Relaxed structures from a DFT study of Si on O's site in HfZrO4 (P-1)

They can include metastable forms and reference structures, such as a clean host or a free molecule. Learned potentials proposed many of the starting structures, and made any amorphous part.

A periodic cell (Hf12O47SiZr12, charge +6), relaxed in DD-RSH-CAM with forces of up to 0.19 eV/Å left:
72
Lattice="-6.0065 5.1987 -5.2178 -6.0416 -5.2094 -5.2139 -3.3502 0.0228 10.493" pbc="T T T"
O -8.532 -0.928 -6.938
Zr -10.318 -0.017 -6.654
O -9.105 1.903 -6.412
Hf -7.086 2.959 -6.056
O -10.932 -1.393 -5.231
O -6.408 -3.97 -5.1
O -6.18 -1.356 -5.144
O -11.243 1.182 -5.08
O -6.191 1.286 -5.082
O -8.078 3.421 -4.353
Hf -5.02 -2.825 -4.148
Hf -9.847 2.396 -4.052
Zr -12.025 -0.27 -3.626
Zr -6.818 -0.049 -3.52
O -8.642 0.767 -3.505
O -10.481 -1.454 -2.675
O -5.306 -1.362 -2.641
O -5.337 3.814 -2.602
O -5.809 -3.917 -2.497
O -10.879 1.276 -2.435
O -5.752 1.299 -2.424
O -7.716 -1.079 -1.962
O -7.701 4.223 -1.76
O -12.705 -0.886 -1.684
O -2.363 -0.834 -1.66
Zr -9.356 0.093 -1.498
Zr -4.147 0.126 -1.411
Zr -14.377 0.2 -1.429
Hf -6.448 -2.447 -1.042
Hf -6.5 2.757 -1.009
O -8.104 -3.624 -0.678
O -8.171 1.603 -0.733
O -3.053 1.773 -0.608
O -9.986 -1.374 -0.073
O -4.878 -1.341 -0.036
O -10.502 1.148 0.158
O -5.425 1.149 0.219
O -7.228 -1.715 0.795
O -12.263 -1.832 0.93
O -7.212 3.437 0.855
Hf -8.856 -2.897 1.115
Hf -8.907 2.384 1.108
Hf -4.011 2.213 1.213
Zr -11.038 -0.424 1.507
Zr -6.098 -0.3 1.628
Zr -0.943 -0.222 1.658
O -12.857 0.795 1.866
O -2.617 0.93 1.944
O -7.637 -4.298 1.963
O -7.906 0.822 2.019
Si -12.01 2.01 2.52
O -9.565 -1.372 2.589
O -4.54 -1.428 2.576
O -10.006 -3.899 2.748
O -10.436 1.565 2.674
O -9.44 3.867 2.656
O -4.992 1.234 2.812
O -6.79 -0.95 3.664
Zr -3.356 0.168 3.8
Zr -8.394 0.141 3.85
Hf -10.734 -2.531 4.066
Hf -5.545 -2.561 4.197
Hf -5.556 2.733 4.205
O -7.366 -3.4 4.617
O -7.276 1.692 4.56
O -4.143 -1.364 5.241
O -8.99 4.01 5.346
O -4.412 1.204 5.403
Hf -7.931 2.367 6.458
O -6.272 -2.045 6.617
Zr -5.034 -0.189 6.898
O -6.791 0.808 7.178

A periodic cell (Hf12O47SiZr12, charge +5, net moment 1 μB), relaxed in DD-RSH-CAM with forces of up to 0.20 eV/Å left:
72
Lattice="-6.0065 5.1987 -5.2178 -6.0416 -5.2094 -5.2139 -3.3502 0.0228 10.493" pbc="T T T"
O -8.536 -0.906 -6.959
Zr -10.33 -0.01 -6.646
O -9.115 1.888 -6.406
Hf -7.417 -2.499 -6.342
Hf -7.088 2.95 -6.05
O -10.945 -1.383 -5.237
O -6.392 -3.985 -5.087
O -11.251 1.185 -5.067
O -6.215 1.269 -5.088
O -8.082 3.418 -4.353
Hf -5.009 -2.844 -4.155
Hf -9.853 2.4 -4.043
Zr -12.028 -0.28 -3.621
Zr -6.89 -0.152 -3.585
O -8.654 0.797 -3.476
O -10.473 -1.429 -2.673
O -5.351 -1.407 -2.66
O -5.324 3.787 -2.599
O -5.81 -3.943 -2.474
O -10.901 1.296 -2.431
O -5.782 1.261 -2.444
O -7.689 -0.999 -1.856
O -12.713 -0.888 -1.684
O -2.392 -0.888 -1.687
O -7.684 4.224 -1.743
Zr -9.364 0.112 -1.484
Zr -4.189 0.122 -1.435
Zr -14.395 0.207 -1.428
Hf -6.46 -2.444 -1.032
Hf -6.483 2.727 -1.009
O -8.122 -3.597 -0.68
O -8.187 1.631 -0.721
O -3.084 1.714 -0.705
O -9.996 -1.373 -0.065
O -4.886 -1.337 -0.042
O -10.505 1.15 0.164
O -5.394 1.173 0.21
O -7.207 -1.731 0.839
O -12.281 -1.842 0.932
O -7.21 3.434 0.862
Hf -8.865 -2.882 1.141
Hf -8.903 2.386 1.116
Hf -3.893 2.268 1.18
Zr -11.059 -0.428 1.511
Zr -6.071 -0.266 1.618
Zr -0.93 -0.239 1.67
O -12.863 0.811 1.867
O -2.606 0.887 1.932
O -7.664 -4.315 1.955
O -7.892 0.822 2.002
Si -12.014 2.03 2.525
O -9.576 -1.36 2.587
O -4.517 -1.411 2.576
O -10.443 1.577 2.674
O -9.439 3.869 2.667
O -10.029 -3.886 2.783
O -4.952 1.261 2.808
O -6.755 -0.932 3.652
Zr -3.351 0.173 3.8
Zr -8.38 0.126 3.853
Hf -5.544 -2.546 4.202
Hf -5.554 2.734 4.197
O -7.284 1.696 4.55
O -7.35 -3.411 4.601
O -4.136 -1.353 5.248
O -9.348 -1.302 5.273
O -8.994 3.999 5.348
O -4.413 1.211 5.414
Hf -7.953 2.331 6.46
O -6.27 -2.048 6.594
Zr -5.03 -0.178 6.91
O -6.815 0.765 7.139

A periodic cell (Hf12O47SiZr12, charge -3, net moment 1 μB), relaxed in DD-RSH-CAM with forces of up to 0.18 eV/Å left:
72
Lattice="-6.0065 5.1987 -5.2178 -6.0416 -5.2094 -5.2139 -3.3502 0.0228 10.493" pbc="T T T"
O -8.604 -0.985 -7.161
Zr -10.157 0.354 -6.881
Hf -7.427 -2.441 -6.355
Hf -7.365 2.709 -6.334
O -8.888 1.487 -5.706
O -10.963 -1.262 -5.285
O -6.453 -3.974 -5.147
O -11.375 1.316 -5.083
O -6.164 1.278 -4.985
O -8.186 -1.662 -4.435
O -8.103 3.492 -4.447
Hf -4.99 -2.712 -4.192
Hf -9.845 -2.802 -4.083
Hf -9.818 2.392 -4.071
Zr -12.035 -0.198 -3.673
Zr -6.999 -0.158 -3.707
O -8.598 0.998 -3.219
O -5.466 -1.245 -2.757
O -10.491 -1.306 -2.691
O -5.354 3.881 -2.718
O -5.913 -3.823 -2.529
O -10.959 1.391 -2.399
O -5.81 1.39 -2.423
O -12.786 -0.874 -1.767
O -7.723 -0.928 -1.823
O -7.676 4.276 -1.803
O -2.509 -0.794 -1.718
Zr -14.573 0.164 -1.479
Zr -9.345 0.238 -1.455
Zr -4.25 0.256 -1.49
Hf -6.511 -2.394 -1.093
Hf -6.448 2.857 -1.028
O -8.175 -3.565 -0.753
O -8.094 1.683 -0.663
O -3.089 1.747 -0.728
O -4.918 -1.305 -0.172
O -9.99 -1.375 -0.108
O -10.324 1.118 0.154
O -5.333 1.26 0.157
O -7.257 -1.722 0.739
O -12.351 -1.662 0.79
O -7.22 3.508 0.858
Hf -8.935 -2.914 1.109
Hf -8.89 2.335 1.218
Zr -5.997 -0.29 1.497
Zr -0.922 -0.237 1.516
Zr -11.005 -0.367 1.59
O -7.739 -4.337 1.86
O -7.585 0.886 1.913
O -2.589 0.937 1.868
Si -12.111 1.958 1.947
O -4.311 -1.214 2.375
O -9.504 -1.445 2.548
O -9.505 3.872 2.554
O -10.097 -3.899 2.744
O -4.897 1.378 2.775
O -9.718 1.229 2.937
O -6.667 -1.079 3.254
Zr -3.394 0.171 3.72
Zr -8.215 0.106 3.868
Hf -5.553 2.837 4.167
O -7.536 -3.428 4.428
Hf -5.744 -2.513 4.482
O -7.203 1.708 4.544
O -4.088 -1.351 5.15
O -9.349 -1.222 5.093
O -9.124 3.921 5.153
O -4.459 1.203 5.375
O -6.822 -1.042 5.65
Hf -8.017 2.434 6.409
Zr -5.256 -0.331 6.809
O -6.798 1.041 7.225

A periodic cell (Hf12O47SiZr12, charge -4), relaxed in DD-RSH-CAM with forces of up to 0.34 eV/Å left:
72
Lattice="-6.0065 5.1987 -5.2178 -6.0416 -5.2094 -5.2139 -3.3502 0.0228 10.493" pbc="T T T"
O -8.615 -0.982 -7.176
Zr -10.151 0.383 -6.976
Hf -7.425 -2.439 -6.36
Hf -7.368 2.72 -6.33
O -8.913 1.521 -5.737
O -10.977 -1.268 -5.262
O -6.514 -3.963 -5.182
O -11.38 1.326 -5.066
O -6.17 1.258 -4.986
O -8.186 -1.659 -4.438
O -8.082 3.49 -4.438
Hf -4.96 -2.777 -4.202
Hf -9.844 -2.802 -4.092
Hf -9.803 2.394 -4.073
Zr -12.027 -0.189 -3.671
Zr -6.983 -0.179 -3.7
O -8.594 0.983 -3.234
O -5.46 -1.263 -2.753
O -10.486 -1.31 -2.689
O -5.346 3.845 -2.689
O -5.968 -3.806 -2.496
O -10.947 1.392 -2.392
O -5.817 1.372 -2.417
O -7.724 -0.929 -1.819
O -7.661 4.284 -1.794
O -12.765 -0.855 -1.739
O -2.51 -0.802 -1.719
Zr -9.349 0.241 -1.458
Zr -4.253 0.248 -1.493
Zr -14.561 0.172 -1.438
Hf -6.51 -2.395 -1.078
Hf -6.444 2.86 -1.017
O -3.111 1.764 -0.751
O -8.184 -3.556 -0.748
O -8.101 1.684 -0.668
O -4.917 -1.302 -0.167
O -9.994 -1.37 -0.114
O -10.331 1.122 0.16
O -5.337 1.252 0.158
O -12.336 -1.723 0.799
O -7.262 -1.718 0.758
O -7.222 3.509 0.875
Hf -8.94 -2.919 1.113
Hf -8.903 2.351 1.22
Zr -5.997 -0.287 1.502
Zr -0.859 -0.218 1.516
Zr -11.021 -0.379 1.583
O -7.741 -4.342 1.861
O -7.594 0.886 1.902
O -2.582 0.943 1.861
Si -12.095 1.969 1.941
O -4.307 -1.211 2.366
O -9.506 -1.44 2.548
O -9.486 3.886 2.568
O -10.103 -3.894 2.734
O -4.899 1.378 2.767
O -9.713 1.253 2.94
O -6.656 -1.047 3.271
Zr -3.379 0.168 3.705
Zr -8.235 0.106 3.857
Hf -5.551 2.825 4.167
O -7.564 -3.371 4.371
Hf -5.753 -2.509 4.524
O -7.215 1.697 4.531
O -4.064 -1.34 5.143
O -9.347 -1.231 5.097
O -9.126 3.884 5.153
O -4.459 1.203 5.364
O -6.806 -1.046 5.671
Hf -8.025 2.419 6.409
Zr -5.238 -0.331 6.815
O -6.812 1.023 7.221
